When the N-Sc pair (N_i–Sc_Al) in aluminum nitride (charge 0, spin 1/2, about Cs symmetry, nucleus: Sc with 6 N at 2.03 to 2.78 Å, part of the defect, 2.08 Å from the atom with the most spin) is calculated with DD-PBE0 on HSE06 geometries (remark: transition-metal guests' couplings missed their lab check), the isotropic ⁴⁵Sc hyperfine coupling a is -12.7 MHz and the axial ⁴⁵Sc hyperfine coupling b (A∥ = a + 2b) is 0.92 MHz.